Computed values

Task: estimate the r2SCAN meta-GGA result for Zr substituting for Sc in BaScAu [P4/nmm] (1 in 8).
Answer: energy of substitution 0.48 eV

Q: What does MACE-MPA-0 (machine-learned potential) give for O substituting for P (O_P) (site 3 of 6) in Ga3AlP3As [Pmm2] (site fraction 1/12)?
A: The energy of substitution is -0.93 eV.

Q: What does PET-OMat-S (machine-learned potential) give for Ni substituting for Pd (Ni_Pd) (5-fold site) in MgPd4Sn2 [R-3m] (site fraction 1/16)?
A: The energy of substitution is 0.87 eV.

Task: estimate the MS-B86bl result for Al substituting for Fe (Al_Fe) in Ta4FeCu [P4/mcc] (site fraction 1/4) (remark: doubtful: it includes the strain energy of another functional's geometry).
Answer: energy of substitution 0.12 eV

Task: estimate the GGA-PBEsol result for Ge substituting for Sb (Ge_Sb) (3-fold site) in BaSb3 [C2/m] (site fraction 1/24).
Answer: energy of substitution 0.25 eV

Task: estimate the r2SCAN meta-GGA result for Bi substituting for Ag (Bi_Ag) in α′-Ag3In [Pm-3m] (site fraction 1/24) (remark: doubtful).
Answer: energy of substitution 0.83 eV

Task: estimate the HSE06 hybrid DFT result for In substituting for Ga (site 6 of 6) in Ga6NP2As3 [Pm] (1 in 12) (remark: doubtful: it includes the strain energy of another functional's geometry).
Answer: energy of substitution 0.77 eV

Task: estimate the r²SCAN+rVV10 result for H substituting for O (H_O) (site 2 of 4) in SrCaRu2O6 [Amm2] (site fraction 1/18) (remark: doubtful: it includes the strain energy of another functional's geometry).
Answer: energy of substitution 3.06 eV

Task: estimate the GGA-PBEsol result for Y substituting for Sn (Y_Sn) in D019 Ni3Sn (site fraction 1/6).
Answer: energy of substitution 0.12 eV

Q: What does AM05 give for Ge substituting for Al (Ge_Al) in BiRu2AlO6 [R3] (site fraction 1/4) (remark: doubtful: it includes the strain energy of another functional's geometry)?
A: The energy of substitution is 3.55 eV.

Task: estimate the PET-OMat-S (machine-learned potential) result for Ge substituting for As in BaHfAs2O8 [P-3] (1 in 6).
Answer: energy of substitution 0.37 eV

Task: estimate the HSE06 hybrid DFT result for W substituting for Ta (W_Ta) in Ba3CaTa2O9 [P-3m1] (site fraction 1/6).
Answer: energy of substitution 3.71 eV